r2SCAN run on C3 Ge2 Si5 (P3m1) finished: formation energy = 0.26 eV/atom
PET-OMAD-S+D3(BJ) (machine-learned potential) run on Na4CdAs2 (R-3m) finished: formation energy = -0.32 eV/atom
r2SCAN run on Co1 Ge1 Si1 Ti1 (Pmn21) finished: formation energy = -0.35 eV/atom
HSE06 run on Fe2 Lu1 O5 Sr1 (P4/mmm) (remark: doubtful: it includes the strain energy of another functional's geometry) finished: formation energy = -2.42 eV/atom